AgTi2(PO4)3 [R-3c] by r2SCAN -> rms vibrational amplitude of oxygen in the c direction at 298 K 0.114 Å, rms thermal displacement of O atoms normal to the c axis at 298 K 0.117 Å